Formula & Case & Theory & Remark & Result \\
\hline
α-cristobalite SiO2(101) with 4.9 F atoms per nm² & etch step (*O)2SiF2 + HF(g) + H2O(g) → (*O)SiF3 + *OH + H2O(g) (HF breaking the Si-O back bond, with H2O as the proton's relay; once the site has reacted with 1 HF), lateral cell area of 1.63 nm² & r2SCAN+rVV10 & - & ZPVE correction to the activation barrier from the adsorbed state -0.01 eV; ZPE(TS) − ZPE(separated reactants) 0.16 eV; ΔZPE for co-adsorbing both reactant molecules prior to reaction 0.17 eV; zero-point correction to ΔEr, non-interacting reactants to non-interacting products 0.10 eV \\
H-covered Si(110) surface, apart from the reacting sites & reaction SiH3* → SiH* + H2(g) (elimination from an adsorbed fragment; the group's H leaves with one of its own H atoms) at two bonded surface atoms (Si-SiH3 and Si-H), 1.25 nm² slab cell & r2SCAN+rVV10 & the saddle covers only part of the step & ZPE correction to the barrier -0.11 eV \\
hydrogen-terminated Ge(110) surface & reaction H* + H* → H2(g) (recombinative desorption) at two bonded surface atoms (Ge-H and Ge-H), 1.36 nm² slab cell & r2SCAN+rVV10 & - & ZPE correction to the barrier -0.11 eV; change in zero-point energy on reaction to the separated products -0.14 eV \\
fluorinated w-ZnO(10-10) (11.9 F/nm²) & ligand transfer F* + Al(CH3)3 → CH3* + AlF(CH3)2, which hands CH3 to a top Zn atom (originally bonded to 4 F and 1 O), lateral cell area of 1.34 nm² & r2SCAN+rVV10 & the saddle may be that of another motion; the surface is metastable, as it has a lower form & ZPVE correction to the activation barrier from the adsorbed state 0.00 eV; ZPE(TS) − ZPE(separated reactants) 0.07 eV \\
uncovered amorphous HfO2 surface & etch step *OH + *OH → *O + H2O(g) (H2O forming from OH and a neighbouring OH; once the site has reacted with 2 HF), lateral cell area of 1.19 nm² & r2SCAN+rVV10 & one patch of a glass that a learned potential made; the initial surface may have a lower form & ΔZPE of the barrier -0.08 eV; zero-point vibrational energy correction to the reaction energy, final state the separated products -0.12 eV \\
α-Al2O3(0001), hydroxylated, 15.3 bridging OH groups/nm² & reaction O-H* + O-Co(C5H5)* → (O)2Co* + CpH (later ligand exchange; following O-H* + CoCp2 → O-Co(C5H5)* + CpH; the grafted Co is bonded to one O and two OH of the surface), 1.37 nm² slab cell & r2SCAN+rVV10 & the reference surface isn't in its lowest form; the surface rearranged as it relaxed & zero-point vibrational correction to Ea, from the start of the path -0.14 eV \\
Si0.5Ge0.5(100)-(2×1), with one H on each dimer atom & etch step (*Ge)(*GeH)(*Si)SiH + HF(g) → (*GeH)(*Si)SiHF + *GeH (HF breaking the Si-Ge back bond), at the Si that starts bonded to H at 1.49, Si at 2.36, Ge at 2.40 and Ge at 2.45 Å, whose 2.40 Å bond breaks, 1.22 nm² cell & r2SCAN+rVV10 & one random arrangement of the alloy & change in zero-point energy from the adsorbed reactant to the transition state -0.10 eV; ZPE correction to ETS (referenced to the separated reactants) -0.06 eV; change in zero-point energy upon adsorption, before reaction 0.04 eV; ZPE correction to the reaction energy (separated reactants → product) 0.02 eV \\
alpha-AlF3 (01-12), 5-fold coordinated site & ligand transfer F* + BCl3 → Cl* + BFCl2, which hands Cl to a top Al atom (originally bonded to 5 F), lateral cell area of 1.92 nm² & r2SCAN+rVV10 & the saddle may be that of another motion & ZPVE correction to the activation barrier from the adsorbed state 0.00 eV; ZPE(TS) − ZPE(separated reactants) 0.04 eV \\
amorphous Si3N4 with 4.3 F and 4.3 NH per nm² & etch step (*N)2SiF2 + HCl(g) → (*N)SiClF2 + *NH (HCl breaking the Si-N back bond; once the site has reacted with 1 HF), at the Si that starts bonded to F at 1.58, F at 1.58, N at 1.72 and N at 1.74 Å, whose 1.72 Å bond breaks, 1.16 nm² cell & r2SCAN+rVV10 & one patch of a glass that a learned potential made; one site of one small amorphous model; the surface is metastable, as it has a lower form & change in zero-point energy from the adsorbed reactant to the transition state 0.03 eV; ZPE correction to ETS (referenced to the separated reactants) 0.08 eV; change in zero-point energy upon adsorption, before reaction 0.05 eV \\
clean GaN(0001) 2x2, Ga adatom model & reaction H2O(g) → OH* + H* (dissociative adsorption; OH goes to the Ga rest atom and H to the Ga adatom) at an adatom and the nearest rest atom (bare Ga and bare Ga), 1.05 nm² slab cell & r2SCAN+rVV10 & - & difference in zero-point energy between the transition state and the adsorbed state -0.17 eV; zero-point correction to ETS, with the separated reactants as the zero of energy -0.07 eV; change in zero-point energy on adsorption, before reaction 0.10 eV; zero-point energy correction to the reaction energy from the separated reactants to the product -0.02 eV \\
4H-SiC(000-1) with bilayer-height steps and H termination away from the reaction site & reaction CH3* + H* → CH4(g) (recombinative desorption) at an atom of a step's edge and a top atom bonded to it (Si-CH3 and C-H), 2.62 nm² slab cell & r2SCAN+rVV10 & - & ZPE correction to the barrier -0.14 eV; change in zero-point energy on reaction to the separated products -0.09 eV \\
bare Ru(0001) & reaction Cl* + SiMe3* → SiMe3Cl (ligand's removal by a reducing agent's fragment; following SiMe3Cl → SiMe3* + Cl*; the grafted Si is bonded to three Ru of the surface), 1.01 nm² cell & r2SCAN+rVV10 & - & ZPE correction to the barrier 0.01 eV; change in zero-point energy on reaction to the separated products 0.03 eV \\